When Ta₃NbO₈ (space group C2, No. 5) is calculated with r²SCAN, the formation energy is -2.87 eV per atom.
We ran r²SCAN on NaAuF₆ (space group Fm3̄m, No. 225) and found that its ρ_calc is 3.82 g/cm^3, its ΔE vs. competing phases is 27 meV/atom and its cohesive energy per atom is 2.82 eV per atom.
We ran r²SCAN on PaMg₂ (space group I4/mmm, No. 139) (remark: the magnetic order is undecided) and found that its magnetic moment per atom is 0.37 μB/atom.
We ran PBEsol+DMFT at 600 K, paramagnetic on quadruple perovskite NaMn₇O₁₂ (space group Im3̄, No. 204) and found that its max. local √⟨m_z²⟩ (DMFT) is 4.03 μ_B, its largest dynamically screened local magnetic moment along a single axis in the paramagnetic phase (DMFT) is 3.9 μ_B and its energy gap from paramagnetic DMFT is 0.0 eV.